Simulation summary

| Crystal | System | Functional | Remark | Number of contacts per unit area between film Zn and electrode N atoms [per nm²] | Length of the shortest contact between zinc in the film and nitrogen in the electrode [Å] | Average length of interfacial contacts between Zn atoms of the film and N atoms of the electrode [Å] | Number of contacts per unit area between film Zn and electrode Ti atoms [per nm²] | Length of the shortest contact between zinc in the film and titanium in the electrode [Å] | Average length of interfacial contacts between Zn atoms of the film and Ti atoms of the electrode [Å] |
|---|---|---|---|---|---|---|---|---|---|
| short-circuited TiN(111)/wz-ZnO(0001)/TiN(111) heterostructure with each electrode terminated by its N plane | 8 cation planes thick, rock-salt TiN strained to fit the film, single domain, at the interface that the polarization points away from | r2SCAN+rVV10 | not checked against measurements; an electrode reconstructed; an interface reacted; the film reconstructed here | 1.6 | 1.93 | 1.93 | 9.5 | 2.77 | 2.96 |